Compound  Symmetry  Method  Average volume per atom [Å^3/atom]
tetragonal Pd5Cu2Bi  I4/mmm  r²SCAN  15.2
triclinic C9H12ClN3O3Zn  P-1  r2SCAN+rVV10  9.9
monoclinic Na9GdGe4S12  C2  r²SCAN  22.4
monoclinic NiSe3O9  Cc  r2SCAN+U  14.3
tetragonal Cu4ZrTe4  I-42m  r2SCAN+rVV10  24.4
cubic CaAg5  F-43m  r²SCAN  19.9
tetragonal Fe2Ni5Al  I4/mmm  r²SCAN  11.1
cubic HfZrCoNi  F-43m  r²SCAN  16.1